[SevenNet-0 (machine-learned potential)] ordered Mg0.25Zn0.25Cd0.5O (P-4m2, no. 115), superlattice with 1/1 periodicity: VRH shear modulus G = 28.62 GPa, modulus of elasticity (Hill average) = 78.87 GPa, elastic stiffness constant C11 = 159.5 GPa, elastic stiffness constant C12 = 62.84 GPa, elastic stiffness constant C13 = 98.66 GPa, elastic stiffness constant C33 = 129.6 GPa
[PBE0@PBE] Ge2Sb2S5, sheet, two layers, parallel, S over Sb: ionization energy = 5.9 eV